First-principles data

formula	system	theory	remark	result
amorphous SiO2 with 4.1×10¹⁴ OH/cm²	reaction O-H* + EtI → O-C2H5* + HI (EtI = iodoethane), A = 1.45 nm², P = 10 Pa	transition-state theory on rev-vdW-DF2//r2SCAN+rVV10	this method missed its lab check on sticking probabilities; one patch of a glass that a learned potential made; the slab has a lower form	base-10 logarithm of the per-site net rate in s⁻¹ at 150 °C, assuming no competing reactions -14.3; base-10 logarithm of the per-site net rate in s⁻¹ at 250 °C, assuming no competing reactions -11.5; base-10 logarithm of the per-site net rate in s⁻¹ at 350 °C, assuming no competing reactions -9.5; base-10 logarithm of the per-site net rate in s⁻¹ at 450 °C, assuming no competing reactions -8.1
Cl-doped bcc Mo Σ75 (3 -4 0)/(2 -11 10) 52.2° asymmetric GB	minimum-energy arrangement found, solute density 1.34 atoms nm⁻²	GGA-PBEsol	not checked against measurements; the solute changed the boundary's structure; a lower structure may exist	per-solute average segregation energy vs. the ground-state site in bulk Mo, negative if bound -2.58 eV
N on O's site in amorphous In-Ga-Zn oxide (In:Ga:Zn = 2:1:2)	at an O site originally bonded to Zn at 1.98 Å, In at 2.08 Å, In at 2.09 Å, Fermi level at the conduction band minimum, against ½N2 and ½O2	DD-PBE0	a learned potential made the glass; not checked against measurements, and a related check on crystals missed; one site in one model	formation energy of the defect in the +1 charge state 5.78 eV; formation energy of the defect in the -1 charge state 3.63 eV
Cu2O(100) with 5.6 bridging OH per nm² (a model of copper's native oxide)	reaction O-H* + Ru(cymene)(chd) → O-Ru(cymene)(chd·H)* (Ru(cymene)(chd) = (1,3-cyclohexadiene)(p-cymene)ruthenium), 1.43 nm² cell, gas at 10 Pa	transition-state theory on optB88-vdW//r2SCAN+rVV10	r2SCAN+rVV10 missed its lab check on sticking probabilities; a lower path may exist; crowded by its periodic images	Arrhenius activation energy of the surface reaction starting from the adsorbed state at 250 °C 1.28 eV; decadic logarithm of the rate coefficient in s⁻¹ for reaction out of the adsorbed state at 250 °C -1.0; log10(forward TOF / s⁻¹) at 250 °C, without the back reaction -3.2